Calculated properties

ordered Hf$_{0.5}$Zr$_{0.5}$O$_2$ (space group Pc), defect pair of an oxygen-site vacancy and an yttrium atom occupying a zirconium lattice site (VO–YZr), O site, CN = 1 Hf + 2 Zr, ⟨d⟩ = 2.11 Å, M = 0 μB (q = +1) and 1 μB (q = 0)
functional: HSE06 hybrid DFT
remark: such barriers missed their lab check, and real ones can be far lower
E$_b$ (Marcus), electron capture, q = +1: 0.07 eV